DFT (r2SCAN) gives V$_{2}$Fe$_{3}$Ge$_{2}$(01$\bar{1}$2) surface in R3m (terminated by 2 V, with 2 Fe beneath, from the bulk band edges) a conduction band minimum below the vacuum level of 3.46 eV. r2SCAN+rVV10 with HSE06 band edges gives As on Te's site in BiGaTe in Cm (site 2a at 0.25 0 0.68, in the growth that favours it most) a formation energy with the Fermi level at midgap of 0.49 eV. DFT (r2SCAN) gives BeCN$_{2}$(310) surface in I$\bar{4}$2d (Be-terminated, with N beneath, from the bulk band edges) a conduction band minimum below the vacuum level of 2.40 eV. r2SCAN+U gives Cs$_{2}$KMoF$_{6}$(111) surface in Fm$\bar{3}$m (terminated by a half layer of K, with Cs beneath, from the bulk band edges) a conduction band minimum below the vacuum level of -1.10 eV. r2SCAN+rVV10 gives the (010) surface of Sr2ScAlSe5 in Cmc21 (ending in half a plane of Se over Se, from the bulk band edges) a conduction band minimum below the vacuum level of 4.46 eV. RPA+ on r2SCAN's orbitals predicts that Sb hopping between interstitial positions in Ge (+1 charge state) has an E$_{m}$ (3D) of 0.81 eV. DFT (r2SCAN) predicts that CaW2O6 in Pmn21 has a heat of formation of -2.55 eV atom⁻¹. hybrid DFT (HSE06) gives a Cl-for-O substitution in post-aragonite BaCO$_{3}$ (site 4e at 0.25 0.55 0.63) (remark: further charges may be stable) a (1+/0) thermodynamic transition level above the valence band edge of 3.64 eV, a (1+/0) thermodynamic transition level below the conduction band edge of 2.83 eV, a (0/1-) thermodynamic transition level above the valence band edge of 3.84 eV and a (0/1-) thermodynamic transition level below the conduction band edge of 2.63 eV. hybrid DFT (HSE06) predicts that the (102) surface of BiCuS2 in Pnma (ending in S over 2 Cu, from the bulk band edges) has a conduction band minimum below the vacuum level of 4.12 eV. DFT (r2SCAN) gives mawsonite Cu$_{6}$Fe$_{2}$SnS$_{8}$(100) surface (CuSnS$_{2}$-terminated, with Cu$_{2}$S$_{2}$ beneath, from the bulk band edges) a conduction band minimum below the vacuum level of 5.13 eV. r2SCAN with HSE06 band edges gives a C-for-N substitution in chalcopyrite BeGeN$_{2}$ (in equilibrium with the phases into which the crystal would decompose) a formation energy with the Fermi level at midgap of 2.68 eV. hybrid DFT (HSE06) gives interstitial H in Sn3GeO8 in Immm a (1+/0) thermodynamic transition level above the valence band edge of 2.87 eV and a (1+/0) thermodynamic transition level below the conduction band edge of 0.02 eV.